First-principles data

amorphous InGaZnO₄ generated with a cooling rate of 270 K/ps, O atom (bonded to 1 In, 1 Ga and 1 Zn; 3.34 Å from the defect) at interstitial H (charge +1; as a hydroxyl; nearest metals In at 2.4 Å, In at 2.6 Å, Zn at 2.8 Å, Zn at 2.8 Å and Ga at 2.8 Å) by DFT (r2SCAN) (remark: such values missed their lab check; a learned potential made the glass) => ¹⁷O NMR quadrupolar coupling parameter C_Q 5.49 MHz, quadrupolar asymmetry 0.33